Formula  Space group  System  Theory  Result
RbMgZnBO3Br2  R3  -  PBE0  calculated smallest direct gap 6.267 eV; shear modulus (Hill average) 13.59 GPa; Young's modulus (Hill average) 35.86 GPa; elastic constant C11 84.56 GPa; elastic constant C12 31.71 GPa; elastic constant C13 18.61 GPa
Mo2SSe2Te  R3m  -1.2% biaxial strain in the (0001) plane  r2SCAN+D3(BJ)-ATM  calculated smallest direct gap 0.850 eV